Calculated properties

We ran LDA on InAlN2 (space group P3m1) (-1% uniaxial strain along [0001]) and found that its energy relative to the unstrained cell is 1.180 meV/atom and its uniaxial stress, positive in tension is -2.985 GPa.
We ran GGA-PBEsol on hexagonal InN ((0001) plane strained biaxially by +1.2%) and found that its energy relative to the unstrained cell is 3.204 meV/atom and its mean in-plane stress, positive in tension is 2.903 GPa.